Calculated properties

We ran r²SCAN+U+rVV10 on FePO4·H2O (C2/c) and found that its largest site-resolved magnetic moment is 3.99 μ_B, its net magnetization is 0.00 T and its min(E_non-FM) − EFM is -23 meV per magnetic atom.
When CrV2O6 (P42/mnm) is calculated with r²SCAN+U, the largest site-resolved magnetic moment is 2.30 μ_B, the net magnetization is 0.53 T, the magnitude of the spin polarization at the Fermi level is 100 % and the min(E_non-FM) − EFM is 34 meV per magnetic atom.